We ran r²SCAN+DMFT at 600 K with a fixed double counting, paramagnetic, with an assumed rate for phonons on ScCoGe (P-62m) (double counting: fixed, bands: r2scan, kelvin: 600) (remark: with mostly assumed scattering) and found that its DMFT-calculated specific electrical resistance at 600 K is 71 micro-ohm cm.
When cubic Fe8MnTa6TiSb8 (F-43m, No. 216) (double counting: fixed, bands: r2scan, kelvin: 600) is calculated with r²SCAN+DMFT at 600 K with a fixed double counting, paramagnetic, with an assumed rate for phonons (remark: with mostly assumed scattering), the DMFT-calculated specific electrical resistance at 600 K is 557 micro-ohm cm and the Seebeck coefficient S of the paramagnetic phase at T = 600 K from DMFT is 115 uV/K.
When Tl2Ru2O7 (Fd-3m) (double counting: following, bands: r2scan, kelvin: 600) is calculated with r²SCAN+DMFT at 600 K, paramagnetic, with an assumed rate for phonons, the DMFT-calculated specific electrical resistance at 600 K is 253 micro-ohm cm and the thermoelectric power calculated within DMFT at 600 K is 12 uV/K.
When cubic Au7Mn (Fm-3m, No. 225) (double counting: fixed, bands: r2scan, kelvin: 600) is calculated with r²SCAN+DMFT at 600 K with a fixed double counting, paramagnetic, with an assumed rate for phonons, the DMFT-calculated specific electrical resistance at 600 K is 42 micro-ohm cm.
When tetragonal AlFe2Ge2 (P-4c2, No. 116) (double counting: fixed, bands: r2scan, kelvin: 600) is calculated with r²SCAN+DMFT at 600 K with a fixed double counting, paramagnetic, with an assumed rate for phonons, the DMFT-calculated specific electrical resistance at 600 K is 244 micro-ohm cm.
We ran r²SCAN+DMFT at 600 K with a fixed double counting, paramagnetic, with an assumed rate for phonons on Fe3Zn (Fm-3m) (double counting: fixed, bands: r2scan, kelvin: 600) and found that its DMFT-calculated specific electrical resistance at 600 K is 179 micro-ohm cm and its Seebeck coefficient S of the paramagnetic phase at T = 600 K from DMFT is 10 uV/K.
We ran r²SCAN+DMFT at 600 K with a fixed double counting, paramagnetic, with an assumed rate for phonons on tetragonal Fe3Te (P4/nmm, No. 129) (double counting: fixed, bands: r2scan, kelvin: 600) and found that its DMFT-calculated specific electrical resistance at 600 K is 215 micro-ohm cm.
When orthorhombic Mn3Sb (Cmcm, No. 63) (double counting: fixed, bands: r2scan, kelvin: 600) is calculated with r²SCAN+DMFT at 600 K with a fixed double counting, paramagnetic, with an assumed rate for phonons, the DMFT-calculated specific electrical resistance at 600 K is 247 micro-ohm cm and the Seebeck coefficient S of the paramagnetic phase at T = 600 K from DMFT is -8 uV/K.